formula & system & method & remark & transition barrier between opposite polarization states [meV per 4-atom cell] \\
\hline
an SnS-type monolayer of GeSe & at +1% biaxial strain, uniform polarization reversal at fixed lattice & HSE06 on r2SCAN+rVV10 geometries & not checked against measurements; not at this method's own saddle & 390.04 \\